{"compound": "Hg3S2Se", "space_group": "C2", "method": "PBE+D3(BJ)", "lattice parameter along the a axis [Å]": 7.346, "lattice constant b [Å]": 4.177, "lattice constant c [Å]": 9.595}
{"compound": "C54 TiSi2", "space_group": "Fddd", "system": "neutral Si-on-Ti antisite, 36-atom cell, Si-rich", "method": "SevenNet-0 (machine-learned potential)", "formation energy [eV]": 1.10}
{"compound": "lanthanum copper platinum oxide La4CuPtO8", "space_group": "Cmmm", "method": "HSE03", "remark": "doubtful", "maximum local spin moment [Bohr magnetons]": 0.715}
{"compound": "hafnium zirconium niobium oxide HfZrNb2O8", "space_group": "I-42m", "method": "PBEsol", "calculated density [g cm⁻³]": 7.611, "average nearest-neighbor distance ⟨dNN⟩ [Å]": 2.048, "lattice parameter along the a axis [Å]": 5.021, "lattice constant c [Å]": 10.10, "average distance between Zr and its 4 nearest neighbours [Å]": 2.082, "average distance between Hf and its 4 nearest neighbours [Å]": 2.051}